Computed values

| formula | method | remark | Eth (thermochemical, 0 K) [eV] |
|---|---|---|---|
| gas-phase dissociative ionization e⁻ + Hf(MeCp)Me → HfMe + MeCp⁺ + 2 e⁻ | B2GP-PLYP-D3(BJ)//ωB97X-D3(BJ) | not checked against measurements; a ground state's spin is unsure | 12.30 |